- SrGa2BiAs in #11: r²SCAN+rVV10 shear modulus 32 GPa, Young modulus 78 GPa
- cristobalite-type BPO4: r2SCAN meta-GGA mass per unit volume 2.79 g/cc, energy relative to competing phases -180 meV atom⁻¹, E_coh 5.94 eV/atom; vs observed: density 2.804 g/cm³ (tetragonal, X-ray density, grown by chemical transport)